Simulation summary

crystal & symmetry & case & theory & remark & result \\
\hline
Sc$_{4}$Al$_{3}$Ru & Im$\bar{3}$m & - & PBEsol & - & theoretical density 4.174 g/cm³; average nearest-neighbour interatomic distance 2.859 angstrom; unit cell dimension a 6.603 angstrom; mean Ru–neighbor distance (8 nearest neighbors) 2.859 angstrom; mean Al–neighbor distance (8 nearest neighbors) 2.859 angstrom \\
bismuth telluride & R$\bar{3}$m & sheet, 3 layers & PBE+D3(BJ) & - & average nearest-neighbour interatomic distance 3.098 angstrom; distance between the outermost atomic planes 27.78 angstrom; average layer-to-layer distance 10.12 angstrom \\
HfTiGe$_{2}$O$_{8}$ & Immm & - & PBE & - & mean Hf–neighbor distance (6 nearest neighbors) 2.063 angstrom \\
Ge$_{2}$SiC$_{3}$ & Cm & - & MACE-MPA-0 (machine-learned potential) & - & mean atomic volume 12.1 Å³/atom \\
Sc3Al2InN6 & Cm & - & PBEsol & - & ΔE$_{f}$ -1.38 eV/atom \\
Pb$_{4}$S$_{3}$Se & R$\bar{3}$m & (10$\bar{1}$0)-oriented surface, 6.1 Å film & PBEsol & - & average nearest-neighbour interatomic distance 2.709 angstrom; film thickness (nucleus to nucleus) 6.441 angstrom; shortest interatomic distance d$_{min}$ 2.558 angstrom \\
Pb$_{2}$SnSe$_{3}$ & I4/mmm & (100)-oriented surface, 4.3 Å film & optB86b-vdW & doubtful: it includes the strain energy of another functional's geometry & surface energy σ 0.36 J/m^2 \\
Heusler LiPd2Ge & Fm-3m & neutral Ge vacancy, 32-atom cell, from the pure elements & PBEsol & doubtful & E$_{f}$ 2.29 eV \\
WMoGe$_{2}$Si$_{2}$ & P4mm & - & PBE & doubtful: it includes the strain energy of another functional's geometry & ΔE$_{f}$ -0.19 eV/atom \\
Cu$_{2}$As & P4/nmm & - & PBEsol & - & calculated VBM–CBM gap 0.00 eV \\
BC8 silicon & - & (001)-oriented surface, 10.0 Å film, hydrogen-capped & rev-vdW-DF2 & doubtful: it includes the strain energy of another functional's geometry & E$_{surf}$ with the bulk solid and H$_{2}$ molecules as reference states 0.218 J/m^2 \\
HfIr$_{3}$ & Pm$\bar{3}$m & point defect Y$_\text{Hf}$, 1 in 8 & PBE & - & energy of substitution 1.63 eV \\
Sb2SeTe2 & - & sheet & r2SCAN & - & calculated largest eigenvalue gap in the neighborhood of the Fermi level 0.971 eV; calculated energy of the lowest unoccupied state relative to the highest occupied state 0.971 eV \\
PtNiGeSi & Pmn2$_{1}$ & - & PW91 & doubtful: it includes the strain energy of another functional's geometry & ΔE$_{f}$ -0.44 eV/atom \\
β-brass (CuZn) & Pm$\bar{3}$m & (110)-oriented surface, 10.3 Å film & PBE+D3 & - & E$_{vac}$ − E$_{F}$ 4.66 eV \\
Ta$_{2}$NbC$_{3}$ & Immm & (001)-oriented surface, 4.8 Å film & PBE & - & average nearest-neighbour interatomic distance 2.184 angstrom; film thickness (nucleus to nucleus) 3.202 angstrom; shortest interatomic distance d$_{min}$ 2.121 angstrom \\